Calculated properties

hexagonal PuH3 (P63/mmc) / r2SCAN / modulus of the Pu atomic spin moment with SO coupling: 3.92 μB